Simulation summary

Calculations on Sn incorporated on the Ga sublattice (Sn_Ga) in monoclinic In₂GaSb₃ [C2/m, monoclinic] (1 out of 4) with PBEsol yield a DOS within ~0.4 eV of EF of 0.389 states/eV per atom.